{"formula": "Ti3AuO", "sg": "Pm-3m", "xc": "DFT-r2SCAN", "formation energy [eV per atom]": -1.42}
{"formula": "monoclinic Tb5Te6", "sg": "C2/m, monoclinic", "xc": "r2SCAN+rVV10", "formation energy [eV per atom]": -1.65}
{"formula": "monoclinic Sc4SeS4", "sg": "C2/m, monoclinic", "xc": "DFT-r2SCAN", "formation energy [eV per atom]": -2.12}
{"formula": "tetragonal In5ZnHo", "sg": "P4/mmm, tetragonal", "xc": "r2SCAN+rVV10", "formation energy [eV per atom]": -0.25}
{"formula": "tetragonal Au5Pt4", "sg": "I4/mmm, tetragonal", "xc": "vdW-DF-cx", "formation energy [eV per atom]": 0.02}
{"formula": "rhombohedral Sc3Se2S2", "sg": "R-3m, rhombohedral", "xc": "DFT-r2SCAN", "formation energy [eV per atom]": -2.00}
{"formula": "Ta3Se4", "sg": "P63/m", "xc": "DFT-r2SCAN", "formation energy [eV per atom]": -0.84}
{"formula": "Na12Hg", "sg": "Im-3", "xc": "DFT-r2SCAN", "formation energy [eV per atom]": -0.03}
{"formula": "antifluorite Rb2Te", "xc": "HSEsol", "formation energy [eV per atom]": -1.12}
{"formula": "hexagonal In2BaO4", "sg": "P63, hexagonal", "xc": "DFT-r2SCAN", "formation energy [eV per atom]": -2.03}
{"formula": "triclinic ZnCu2SiTe3S", "sg": "P1, triclinic", "xc": "DFT-r2SCAN", "formation energy [eV per atom]": -0.31}
{"formula": "monoclinic IrGeAs", "sg": "P21/c, monoclinic", "xc": "r2SCAN+rVV10", "formation energy [eV per atom]": -0.41}